Crystal  Symmetry  System  Theory  Remark  Result  experimental value
wurtzite ZnS  P63mc  +2% biaxial strain in the (0001) plane, other dimensions held  Stillinger-Weber (force field)  -  lowest Γ-point phonon frequency excluding acoustic modes (imaginary reported as negative) 78.62 cm-1  -
LiBi2NbO6 (lithium bismuth niobium oxide)  Pm, #6  +3% biaxial strain in the (010) plane  DFT (PBEsol)  -  directional harmonic mean hole mass ⟨1/m_h*⟩⁻¹ 2.770 m_e; strain energy 3.483 meV/atom; mean in-plane stress σ_∥ (positive = tensile) 1.536 GPa  -
YScGaN3 (yttrium scandium gallium nitride)  P3m1, #156  +2% uniaxial strain along [11-20], other dimensions held  GLLB-SC  -  theoretical bandgap 2.33 eV  -
Mg3Zn5SSe7  Pm  -1.5% biaxial strain in the (010) plane  DFT (PBE)  -  directional harmonic mean hole mass ⟨1/m_h*⟩⁻¹ 0.385 m_e; strain energy 3.534 meV/atom; mean in-plane stress σ_∥ (positive = tensile) -1.493 GPa  -
cubic ReO3  Pm-3m  -  MACE-MPA-0 (machine-learned potential)  without LO-TO splitting  highest phonon wavenumber at q = 0 (without LO–TO splitting) 697 cm-1  -
willemite-II trisilicon tetranitride  -  +3.38% shear strain between [001] and [110]  GFN1-xTB (tight binding)  -  theoretical bandgap 4.48 eV  unstrained Si3N4 (amorphous): band gap 5.0 eV (approximate value)
C3Si  P3m1, #156  -  Tersoff (force field)  -  volume per atom 8.8 Å³/atom  -
VSnS2Se2  P3m1  +1.6% biaxial strain in the (0001) plane  PBE+D3(BJ)  -  volume per atom 21.3 Å³/atom  -